BaSc2O2 (space group I4/mmm)
functional: LAK
density of states N(E) averaged over approximately E<sub>F</sub> ± 0.2 eV: 0.329 states/eV per atom

BaPt2Zn2 (space group I4/mmm), +1.12% shear strain between [100] and [001]
functional: HSE
density of states N(E) averaged over approximately E<sub>F</sub> ± 0.2 eV: 0.268 states/eV per atom
energy difference ΔE with respect to the unstrained lattice: 0.322 meV atom⁻¹
stress in shear: 0.427 GPa